DFT results

K2RuO2Cl4 [I4/mmm] | r2SCAN meta-GGA | volume: 23.6 Å³ per atom
Pb2CdSnTe4 [R3m], +1% uniaxial deformation along [0001] | r2SCAN meta-GGA (remark: without LO-TO splitting) | highest zone-center phonon: 129 cm⁻¹
Zr6WPt [I4/mmm] | DFT-LDA | density of states within about 0.2 eV of the Fermi level: 1.163 states/eV per atom
BaIrRhB2 [I-4m2] | DFT (PBEsol) (remark: doubtful) | resistivity times mean free path, ρλ (along c): 38.99 10⁻¹⁶ Ω m²
Mg2Sc2Au3Zn [P-4m2] | r2SCAN meta-GGA | phonon-limited resistivity at 300 K: 17.9 μΩ cm
Nb6Mo4CoRu [I4/mmm] | DFT-LDA (remark: doubtful: it includes the strain energy of another functional's geometry) | energy of mixing from Nb3Mo2Co and Nb3Mo2Ru in the P4/mmm structure: 15.70 meV/atom
HfZrNb2Ge2 [I4mm] | DFT-LDA | formation energy: -0.73 eV per atom
Cu2CdSiTe2S2 [Fmm2] | r2SCAN meta-GGA | volume: 23.3 Å³ per atom